We ran LDA on ScGaAl2O6(10-10) (space group P-3m1) (film thickness 10.9 Å) (remark: doubtful: it includes the strain energy of another functional's geometry) and found that its surface formation energy is 1.5 J m-2.

When Co3NiSiGe(100) (space group Pmn2_1) (film thickness 7.4 Å) is calculated with SOGGA (remark: doubtful: it includes the strain energy of another functional's geometry), the surface formation energy is 2.6 J m-2.

We ran HSE06 on CeSn(10-10) (space group P6_3/mmc) (film thickness 7.5 Å) (remark: doubtful: it includes the strain energy of another functional's geometry) and found that its surface formation energy is 0.6 J m-2.

We ran PBEsol+D3 on Hg3ZnTe4(11-20) (space group R3m) (film thickness 6.8 Å) (remark: doubtful: it includes the strain energy of another functional's geometry) and found that its surface formation energy is 0.4 J m-2.

We ran PBEsol on the (10-11) surface of Mg6PtAg2 (space group P-3m1) (11.0 Å film) and found that its surface formation energy is 0.9 J m-2.

We ran HSE06 on MoCr4(101) (space group I4/m) (film thickness 10.6 Å) (remark: doubtful: it includes the strain energy of another functional's geometry) and found that its surface formation energy is 3.8 J m-2.

We ran PBEsol on Hf2CN(100) (space group P4/nmm) (film thickness 9.7 Å) and found that its surface formation energy is 3.6 J m-2.

We ran HSE06 on the (100) facet of barium chromate(VI) (space group Pnma) (film thickness 13.5 Å) and found that its surface formation energy is 0.4 J m-2.